Computed values

When the reaction chd* → cyclo[CH2CHCHCHCHCH]* + H* on Mo(110) precovered with 5.3 Br per nm² (1.12 nm² cell, chd: 1,3-cyclohexadiene) is calculated with r2SCAN+rVV10//rev-vdW-DF2 (remark: the same calculation in rev-vdW-DF2 missed its lab check on clean surfaces' barriers; the layer rearranges into a higher form than its reference, and a lower one may exist), the reaction barrier measured from the adsorbed reactant is 0.25 eV and the transition-state energy relative to that on the clean surface, both referenced to the gas phase is 1.35 eV.
We ran PBEsol on the band of the twist of CH2 bonded to two C (mixed with the rock of CH3 bonded to C; one mode per cell) at the reacting site after the step O-H* + Ru(EtCp)(dmpd) → O-Ru(EtCp)* + Hdmpd (dmpd = 2,4-dimethylpentadienyl) on hydroxylated monoclinic HfO2(-111), with 2.3 terminal OH and 2.3 bridging OH per nm² (1.3 nm² cell) (remark: not checked against measurements; the product may have lower forms) and found that its infrared intensity per cell for polarization perpendicular to the surface is 1.2 km/mol.
We ran rev-vdW-DF2 on atomic H on the Si-terminated C49-TiSi2(021) surface (axes a < c < b, 1.2 H atoms/nm², most stable site) (remark: this method missed its lab check on pure metals; the real surface would probably be partly covered by its own adatoms) and found that its adsorption energy of H relative to ½ H2(g) (negative = exothermic) is -0.35 eV.
We ran r²SCAN on an Ag-on-Zr substitution in baddeleyite (zirconium dioxide) (charge state -3) (remark: such values missed their lab check) and found that its mean O 1s BE shift vs. defect-free bulk in the initial-state approximation (2 atoms 2.3 Å from the defect centre, lower-valued of 2 groups at this distance) is -0.94 eV, its initial-state O 1s core-level binding energy shift relative to the pristine crystal for an atom 2.3 Å from the defect center (higher value of 2 inequivalent site types at that distance) is -0.82 eV, its mean initial-state O 1s binding energy shift from the pristine crystal for 2 atoms at 2.5 Å from the defect centre, 3rd highest in value of 3 inequivalent sets there is -0.99 eV, its initial-state O 1s core-level shift (ΔBE) from pristine bulk for one atom in the shell 2.5 Å from the defect center, ranked 2nd of the shell's 3 site classes by decreasing value is -0.93 eV, its initial-state O 1s ΔBE referenced to the defect-free host (1 atom, distance to defect center 2.5 Å, algebraic maximum over 3 nonequivalent sites at that distance) is -0.76 eV and its initial-state O 1s BE shift vs. pristine bulk (one atom, 3.6 Å from defect center) is -0.53 eV.
We ran r²SCAN on Sn diffusion via vacancies in hafnium monocarbide (HfC) (space group No. 225) (C-site substitutional–vacancy pair, vacancy also on the C site) (remark: not checked against measurements) and found that its solute–vacancy binding energy (positive = attractive) is 0.18 eV.
When an Er-on-Mg substitution in ordered Mg0.25Zn0.75Se (space group No. 215) (ordered phase of the alloy) is calculated with DD-RSH-CAM, the shortest Er–Se bond length, q = +1 is 2.68 Å and the Er dopant offset from the lattice site at q = +1 is 0.01 Å.
When a Si-on-As substitution complexed with a Li interstitial in zincblende gallium(III) arsenide (space group No. 216) (charge 0, C3v symmetry, local vibrational mode: the 2nd highest of 4, shared by the defect's Si and Li, 2-fold degenerate) is calculated with r²SCAN, the kinetic energy distribution (KED) fraction for the Li atom in the defect is 0.70, the kinetic energy distribution (KED) fraction for the Si atom in the defect is 0.16, the fraction of the mode's kinetic energy on a Ga atom 2.41 Å from the defect's Si atom (larger fraction of 2 such atoms) is 0.02 and the fraction of the mode's kinetic energy on a Ga atom 2.41 Å from the defect's Si atom (smaller fraction of 2 such atoms) is 0.02.
When gaseous CoCp(CO)(CNMe) (name: carbonyl(cyclopentadienyl)(methyl isocyanide)cobalt) is calculated with binary-encounter-Bethe (BEB) theory on G0W0 levels//ωB97X-D3(BJ) (remark: not checked against measurements), the total electron impact ionisation cross-section at 8 eV is 0.398 Å², the total electron impact ionisation cross-section at 10 eV is 1.28 Å², the total electron impact ionisation cross-section at 12 eV is 2.33 Å², the total electron impact ionisation cross-section at 15 eV is 4.67 Å², the total electron impact ionisation cross-section at 20 eV is 9.73 Å² and the total electron impact ionisation cross-section at 30 eV is 17.6 Å².